We ran WC on Ta<sub>2</sub>CrC<sub>3</sub> (P-3m1) (remark: doubtful: it includes the strain energy of another functional's geometry) and found that its energy of formation is -0.39 eV per atom.

We ran rev-vdW-DF2 on calcium silicon nitride (CaSiN<sub>2</sub>) (P-6m2) and found that its energy of formation is 0.66 eV per atom.

When Lu2HfSiO7 (Cm) is calculated with SevenNet-0 (machine-learned potential), the energy of formation is -3.44 eV per atom.

We ran PBE on CuIn<sub>2</sub> (P-3m1) and found that its energy of formation is 0.10 eV per atom.